DFT results

[optB88-vdW//r2SCAN+rVV10] methylated amorphous SiO2 (a model of SiOCH), with 2.8 Si-CH3 and 1.4 OH per nm², carrying the product of O-H* + MoCl5 → O-MoCl4* + HCl, reaction MoCl4* + H2 → MoHCl3* + HCl, 1.45 nm² cell (remark: not checked against measurements; one patch of a glass that a learned potential made; the reference surface relaxed to a lower form; the slab may have a lower form): reaction energy (from the separated reactants to the separated products) = 0.96 eV
[optB88-vdW//rev-vdW-DF2] the reaction cyclo[C(CH3)(O)CHCHCHCH]* → CH3C(O)CHCHCHCH* on Ir(211) (remark: not checked against measurements): reaction energy (each species adsorbed separately) = -0.08 eV
[RPBE//rev-vdW-DF2] Rh(211): cyclo[CH2CH2CHCHCH2CHCHCH]* → cyclo[CCH2CH2CHCHCH2CHCH]* + H* (remark: not checked against measurements): reaction energy (each species adsorbed separately) = -0.19 eV
[rev-vdW-DF2] loss of one O atom from adsorbed CH3C(CH3)(O)NC(CH3)N to the Cu(111) surface, leaving CH3C(CH3)NC(CH3)N* and O* (remark: not checked against measurements): reaction energy (each species adsorbed separately) = 0.27 eV